Computed values

r²SCAN+rVV10 run on Au₄HgPbP₄ (P2₁/m) finished: ΔHf = -0.2 eV/atom